DFT results

DFT-LDA predicts that AgBaO4P in P-42c has a hole eff. mass (directional harmonic avg.) of 1.949 m_e.
DFT-LDA gives CaNiCl6 in R-3 (remark: doubtful) a hole eff. mass (directional harmonic avg.) of 5.206 m_e.
rev-vdW-DF2 gives Hf2S7SeZr2 in P3m1 a hole eff. mass (directional harmonic avg.) of 0.299 m_e and a median optical transition energy E_med of 3.208 eV.
rev-vdW-DF2 predicts that F3P in Ama2 (remark: doubtful) has a hole eff. mass (directional harmonic avg.) of 6.321 m_e.
optB88-vdW gives AgAuS4SiZn in I-4 ((001) biaxial strain, ε∥ = +2%, ε⊥ = 0) a hole eff. mass (directional harmonic avg.) of 1.013 m_e.
HSEsol gives C10H8Br2F2N2Pd in P-1 (remark: doubtful) a hole eff. mass (directional harmonic avg.) of 2.134 m_e.
r2SCAN+D4 gives BaCsP in P4/nmm (remark: doubtful) a hole eff. mass (directional harmonic avg.) of 1.121 m_e.
DFT (PBEsol) predicts that rhombohedral LaAlO3 in R-3c (+3.6% shear strain between [1-100] and [11-20]) (remark: doubtful) has a hole eff. mass (directional harmonic avg.) of 1.464 m_e.
r2SCAN meta-GGA predicts that AlB2P2Sb in P3m1 has a hole eff. mass (directional harmonic avg.) of 0.277 m_e.
MS0 gives AcBi2Li3 in P-3m1 (remark: doubtful: the gap is so narrow that the bands may be inverted) a hole eff. mass (directional harmonic avg.) of 0.163 m_e.
PBEsol+D3 gives AsHSr in R3m (biaxial ε∥ = +1.5%, (0001) plane) a hole eff. mass (directional harmonic avg.) of 0.229 m_e, a strain energy of 1.929 meV per atom and an average in-plane stress (tensile positive) of 1.051 GPa.
r2SCAN meta-GGA predicts that Ca4PbO5 in I4 (remark: doubtful) has a hole eff. mass (directional harmonic avg.) of 0.490 m_e.
TASK predicts that TeZn in P6422 has a hole eff. mass (directional harmonic avg.) of 0.257 m_e. As measured, TeZn (phase not stated) has a hole mass of 0.6 m_e (300 K, zincblende and wurtzite not distinguished).
r2SCAN+D3(BJ) predicts that Xe in Im-3m (+1.2% shear, axes [001] and [110]) (remark: doubtful) has a hole eff. mass (directional harmonic avg.) of 1.601 m_e.
mBEEF gives C2O6S2Sb2 in C2/c (under an applied pressure of 6 GPa) (remark: doubtful) a hole eff. mass (directional harmonic avg.) of 1.008 m_e.
r2SCAN+D3(BJ) gives Bi2Te3 in C2 a hole eff. mass (directional harmonic avg.) of 0.322 m_e. Experiment gives Bi2Te3 (R-3m) a hole mass of 0.21 m_e (300 K).
HLE17 gives SnMg2S3 in P3m1 a hole eff. mass (directional harmonic avg.) of 1.722 m_e.
DFT (PBEsol) predicts that Cs4Pb4I3Cl9 in Pm (+3% biaxial strain in the (100) plane) has a hole eff. mass (directional harmonic avg.) of 1.766 m_e, a strain energy of 3.572 meV per atom and an average in-plane stress (tensile positive) of 0.544 GPa.
LAK predicts that CsAgAu2Se2 in C2/m has a hole eff. mass (directional harmonic avg.) of 0.558 m_e.
DFT (PBEsol) gives AlB6Sb7 in R3 a hole eff. mass (directional harmonic avg.) of 0.198 m_e.
mBEEF gives HfS8Se2Sn4 in P3m1 a hole eff. mass (directional harmonic avg.) of 0.356 m_e.
GLLB-SC predicts that S2SeTeZn4 in P3m1 (-2% axial strain in the [0001] direction) has a hole eff. mass (directional harmonic avg.) of 0.327 m_e.
HSE06 hybrid DFT gives Fr2AsOF5 in I4mm (remark: doubtful) a hole eff. mass (directional harmonic avg.) of 2.858 m_e.
PBEsol+D3 gives CdF6MgRb2 in Fm-3m (remark: doubtful) a hole eff. mass (directional harmonic avg.) of 2.551 m_e.